Calculated properties

[PBE+D3(BJ)] NbPF in No. 187 (remark: doubtful): unit-cell parameter c = 12.75 Å
[MACE-MPA-0 (machine-learned potential)] La3Ti2N3O4 in No. 119, under uniaxial strain of +1% in the [110] direction: energy relative to the unstrained structure = 0.968 meV atom⁻¹, uniaxial stress σ (positive in tension) = 2.304 GPa
[GGA-PBEsol] alpha-quartz GeO2 in P3221, +3% biaxial strain in the (0001) plane: electron band mass = 0.42 m₀
[GGA-PBEsol] Ni4TiSiO8 in F-43m: Hill-averaged shear modulus G_H = 68.40 GPa, VRH Young's modulus = 185.0 GPa, C11 = 307.9 GPa, C12 = 158.6 GPa, C44 = 64.52 GPa, maximum local spin moment = 1.514 μB
[GGA-PBEsol] hexagonal InGaO3: formation energy from the elements = -1.83 eV/atom
[PET-MAD-S 1.6 (machine-learned potential)] Pd5SiSn in No. 160: atomic volume = 16.6 A^3/atom
[r²SCAN] Nb4N5 in No. 87: density of states within about 0.2 eV of the Fermi energy = 0.191 states/eV per atom
[GGA-PBE] LaRu4P12 in No. 204 (remark: doubtful): density of states within about 0.4 eV of the Fermi energy = 0.186 states/eV per atom
[HSE06@PBE] β-Si3N4 in P63/m, +0.8% biaxial strain in the (11-20) plane: theoretical minimum direct energy gap = 5.921 eV; vs measured: unstrained Si3N4 (c (cubic), Fd-3m): band gap = 4.8 eV
[GGA-PBE] ordered AuAl1.25Ga0.75 in No. 111: density of states within about 0.4 eV of the Fermi energy = 0.335 states/eV per atom
[GGA-PBEsol] sigma-nickel diphosphate, under biaxial strain of +2% in the (001) plane (remark: not the ground state): first-shell O bond distance (max.) = 1.569 Å, strain component in the direction normal to (001) = -2.003 %
[MACE-MPA-0 (machine-learned potential)] NaP2BiSe6 in No. 4, under biaxial strain of +0.5% in the (001) plane: atomic volume = 27.3 A^3/atom
[GGA-PBEsol] zinc-blende aluminium phosphide: electron band mass = 0.32 m₀
[vdW-DF-cx] cesium sodium lanthanum chloride in No. 139: atomic volume = 33.0 A^3/atom
[Tersoff (force field)] GeSi3 in Pmn21, +1.5% biaxial strain in the (001) plane: energy relative to the unstrained structure = 4.078 meV atom⁻¹, mean in-plane stress σ_∥ (positive = tensile) = 2.089 GPa
[LDA] YTaS4 in No. 15: atomic volume = 20.2 A^3/atom